With MACE-MPA-0 (machine-learned potential), we obtain for Ag2HgGeSe3Te (Cm) a formation energy of -0.20 eV/atom.
Calculations on AuInBi (R-3m) with r2SCAN meta-GGA (remark: doubtful: it includes the strain energy of another functional's geometry) yield a formation energy of -0.15 eV/atom.